First-principles data

Compound & Space group & Theory & Result \\
\hline
BiSc(BO3)2 & R-3 & r2SCAN & 2p-projected electron count per B site in the occupied bands 1.0; normalized first moment of the occupied B 2p projected density of states about the VBM -4.85 eV; 2p-projected electron count per O site in the occupied bands 5.0; normalized first moment of the occupied O 2p projected density of states about the VBM -3.23 eV \\
TiNiRhIn & I-4m2 & r2SCAN & bulk elastic modulus 177 GPa \\